First-principles data

ωB97X-D3(BJ) run on gaseous Te(OH)(OMe)⁺, doublet, cation of: hydroxo(methoxo)tellurium finished: zero-point energy = 1.496 eV, lowest harmonic wavenumber = 52 cm-1, highest harmonic wavenumber = 3796 cm-1
HSE06 on r2SCAN geometries run on Ga-Zn-O in the amorphous phase (Ga:Zn at. ratio 2:1), Ga atom (bonded to 4 O; to 5 O without the defect; 2.32 Å from the defect) at an O vacancy holding one H (charge +1; as H on metal; the missing O was bonded to 3 Ga; nearest metals Ga at 1.8 Å, Ga at 2.0 Å, Ga at 2.3 Å, Zn at 3.2 Å and Ga at 3.3 Å) (remark: such values missed their lab check; a learned potential made the glass) finished: quadrupole coupling C_Q of ⁷¹Ga = -13.5 MHz
r2SCAN meta-GGA run on InGaZnO4 (amorphous), In atom (bonded to 5 O; 2.64 Å from the defect) at an O vacancy (charge 0; the missing O was bonded to 3 In and 1 Zn; nearest metals In at 1.7 Å, Zn at 1.7 Å, In at 2.3 Å, In at 2.6 Å and Ga at 3.6 Å) (remark: not checked against measurements; a learned potential made the glass; with the core hole its sign may differ) finished: initial-state In 1s binding-energy shift (relative to its element's mean in the defect-free film) = 0.58 eV, initial-state In 1s binding-energy shift (relative to the same atom without the defect) = 0.16 eV
r2SCAN meta-GGA run on amorphous In-Ga-Zn oxide (In:Ga:Zn = 10:1:1), O atom (bonded to 3 In; 2.61 Å from the defect) at interstitial H (charge +1; as a hydroxyl; nearest metals In at 2.5 Å, In at 2.6 Å, In at 2.8 Å, In at 2.9 Å and In at 2.9 Å) (remark: such values missed their lab check; a learned potential made the glass; the structure isn't a minimum in HSE06; includes a lasting rearrangement of the glass) finished: quadrupole coupling C_Q of ¹⁷O = 5.77 MHz, field-gradient asymmetry η = 0.62
binary-encounter-Bethe (BEB) theory on Hartree-Fock orbitals with an ωB97M-V threshold run on gaseous CCl3O, name: trichloromethoxy radical finished: peak total electron-impact ionization cross section = 11.3 Å²
RPBE//rev-vdW-DF2 run on the reaction C6H6* + O* → cyclo[CCHCHCHCHCH]* + OH* on Ru(10-15) (remark: not checked against measurements) finished: reaction energy (each species adsorbed separately) = 0.36 eV
PBEsol on HSE06 geometries run on c-boron nitride, N interstitial, charge 0, spin 1/2, about D2 symmetry, nucleus: B with 4 N at 1.44 to 1.60 Å, 1.44 Å from the atom with the most spin, mean of 4 alike finished: isotropic ¹¹B hyperfine coupling a = 13.7 MHz, axial ¹¹B hyperfine coupling b (A∥ = a + 2b) = 4.52 MHz, quadrupole coupling eQVzz/h of ¹¹B = 0.69 MHz, net spin on the atom (in its Voronoi cell) = 0.019 electrons
HSE06 hybrid DFT run on O-vacancy defect in an a-In-Zn-O film composition of In:Zn = 5:1 (atomic), number of atoms: 174, sample index: 5, Fermi level: CBM, reference: ½O2 (remark: a learned potential made the glass; not checked against measurements; corrected for the glass's own relaxation) finished: formation energy at the most stable site (charge +2) = 1.22 eV
ωB97M-V//ωB97X-D3(BJ) run on the gas-phase dissociative electron attachment e⁻ + SiCl2(NH2) → SiCl(NH2)⁻ + Cl (remark: not checked against measurements) finished: thermochemical threshold energy at 0 K = 2.51 eV
RPBE on rescaled r2SCAN geometries run on cobalt monosilicide (P2_13), free-standing (111) slab, 0.76 nm thick,, asymmetric slab of 12 atomic layers, Co-terminated top surface cut 0.71 Å above the next Si layer (remark: functionals differ widely on its moments) finished: largest atomic magnetic moment = 0.57 μB, lowest atomic magnetic moment (negative if opposed to the largest) = -0.04 μB, net sum of the atomic magnetic moments (per 24-atom cell) = 3.86 μB
r2SCAN+rVV10 run on regular Si-O bond near the interface of HfO2/SiO2 on Si0.75Ge0.25(001) strained to Si, 0.5 Å into the amorphous SiO2 from interface 1, the upper (001) face of Si0.75Ge0.25 against SiO2, total charge 0, reaction: Si-O + H2O → Si-OH + H-O (remark: one path at one site in one model; the end differs between HSE06 and r2SCAN; not checked against measurements) finished: reverse barrier = 0.69 eV, reaction energy (final less initial state) = 2.01 eV
ωB97X-D3(BJ) run on gaseous Zn(allyl)Me⁺, doublet, cation of: (allyl)(methyl)zinc finished: Hirshfeld charge on the Zn atom = 0.61 e, Hirshfeld charge on the allyl ligand = 0.45 e, Hirshfeld charge on the methyl ligand = -0.06 e, Hirshfeld spin population on the Zn atom = 0.07, Hirshfeld spin population on the allyl ligand = 0.88, Hirshfeld spin population on the methyl ligand = 0.05
ωB97X-D3(BJ) run on gaseous Ru(cod)(CO)3⁺, doublet, cation of: tricarbonyl(1,5-cyclooctadiene)ruthenium finished: zero-point energy = 5.744 eV
r2SCAN meta-GGA run on hexagonal lanthanum sesquioxide (P-3m1), Fe-on-La substitution, energetically preferred configuration in each charge state (remark: not checked against measurements) finished: relaxation volume (charge 0) = -3.3 Å³
RPBE//rev-vdW-DF2 run on deposition of solid Mo from gaseous Mo(CH2CHCHCH2)3 and CH3CH2OH by Mo(CH2CHCHCH2)3 + 3 CH3CH2OH → Mo + 3 CH3CHO + 6 C2H4, with all other species gaseous (remark: this method missed its lab check, putting depositions too far uphill) finished: electronic reaction energy = 0.99 eV, reaction free energy with each gas at 1 bar (200 °C) = -3.75 eV, reaction free energy with each gas at 1 bar (300 °C) = -4.63 eV, reaction free energy with each gas at 1 bar (400 °C) = -5.49 eV
r2SCAN+rVV10//rev-vdW-DF2 run on the reaction SiCl3I* → SiCl3* + I* on Si-terminated C54-TiSi2(111) precovered with 8.8 Si per nm², 1.36 nm² cell (remark: not checked against measurements) finished: reaction energy (each species adsorbed separately) = -0.91 eV
RPBE run on lithium copper silicide (LiCu2Si) (Fm-3m) (remark: not checked against measurements) finished: Fermi surface area summed over both spins = 32.6 Å⁻², mean Fermi velocity = 10.6 ×10⁵ m/s, density of states at the Fermi level = 0.239 states/(eV atom)
r2SCAN+rVV10 run on free-standing (011) slab of monoclinic (P21/c) HfO2 with 8 cation layers, 3 O replaced by 2 F apiece on each surface per 37 Å² cell (remark: not checked against measurements) finished: mean bond length in cation layer 1 (counted from the surface, mean of both faces) = 2.066 Å, mean bond length in cation layer 2 (counted from the surface, mean of both faces) = 2.113 Å, mean bond length in cation layer 3 (counted from the surface, mean of both faces) = 2.128 Å, mean bond length in cation layer 4 (counted from the surface, mean of both faces) = 2.129 Å
r2SCAN-D4/SMD//B3LYP-D4 run on step SiF3(N(SiH3)2) + H2O2 → SiF3(OOH) + SiH3(NHSiH3) in aqueous medium, 1 M undissociated species in pure water, implicit solvent only (remark: checked against only a few measurements) finished: Gibbs energy of reaction at 25 °C = -3.1 kJ/mol
DLPNO-CCSD(T)/CBS//B3LYP-D4 plus ωB97M-V/SMD solvation run on the aqueous cleavage of the Si-H bond of SiH(GeH3)F-H (a cluster model of SiGe) by OH⁻, 3 further explicit waters, etchant at 1 mol/L, associative path (remark: this method missed its lab check; in ωB97M-V/SMD it lies below a neighboring minimum, so is no barrier from that side) finished: Gibbs energy of the third transition state relative to the separated reactants (H transfer, 25 °C) = 14.6 kJ/mol
RPBE//r2SCAN+rVV10 run on otherwise bare Si(001)-(2×1) strained +1.5% in plane, reaction Cl* + H* → HCl(g) (recombinative desorption) at neighbouring atoms of two dimers in one row (Si-Cl and Si-H), surface supercell of 2.44 nm² (remark: r2SCAN+rVV10 missed its lab check on barriers; no saddle was found) finished: activation barrier = 2.12 eV
r2SCAN+rVV10 run on polar orthorhombic (Pca21) ZrO2 with Gd on 6.25% of the cation sites and compensating vacancies on 1.56% of the O sites, clamped to the polar phase's (111) plane at +1% biaxial strain, in its own lowest orientation, one quasi-random Zr30Gd2O63 cell finished: mean Bader charge of Gd = 2.22 e, mean Bader charge of Zr = 2.69 e, mean Bader charge of O = -1.35 e
r2SCAN meta-GGA run on Cl-for-Rh substitution at the Σ5 (310)[001] symmetric tilt grain boundary in RhAl of CsCl type, area per solute atom of 0.84 nm² (remark: not checked against measurements) finished: segregation energy from a substitutional site in bulk RhAl (negative if bound) (most stable site) = -2.57 eV
HSE06-D3(BJ) on r2SCAN+rVV10 geometries run on a parallel bilayer of MoSe2 sliding from AbA BcB to AbA CaC stacking, under a vertical pressure of 8 GPa, sites lettered from the bottom, anions in capitals (remark: not checked against measurements) finished: change in the electrostatic potential step (vacuum above minus below) = 253.0 mV, switchable 2D polarization (half the magnitude of the change in the vertical dipole per area) = 1.120 pC/m